Computed values

Compound  Symmetry  Case  Method  Average DOS within approximately ±0.4 eV of the Fermi level [states/eV per atom]
AsGa3NP  #8  -  hybrid DFT (HSE06)  0.008
Ga4AlN2P3  R3m  Pb substituting for Ga (site 3 of 4), 1 in 12  DFT (LDA)  0.175